Simulation summary

[rev-vdW-DF2//r2SCAN+rVV10] hydroxylated m-HfO2 ((-111)) with surface densities of 2.3 terminal OH, 2.3 bridging OH and 2.3 H2O per nm², reaction O-H* + AlMe2(OiPr) → O-AlMe(OiPr)* + CH4 (first ligand exchange), 1.31 nm² supercell (remark: r2SCAN+rVV10 missed its lab check on barriers; other bonds change too): activation energy from the adsorbed state = 0.60 eV
[ωB97M-V/SMD//B3LYP-D4] the third intermediate in the aqueous cleavage of the V-O bond of VO(OH)2-OVO(OH)2 (a cluster model of V2O5) by H2O2 (keeping its O-O bond), 3 further explicit waters, etchant at 1 mol/L, a path on which the metal first binds the new group; at this point: with the bond whole and a new group other than water on the metal: Wiberg index of the scissile V–O bond to the leaving group = 0.88